Computed values

PrAlGe in I41md was studied in r2SCAN meta-GGA, where its density equals 5.88 g/cm³, its signed distance to the hull of all other phases (positive above) equals -70 meV atom⁻¹ and its electronic DOS g(EF) equals 0.06 per eV per atom.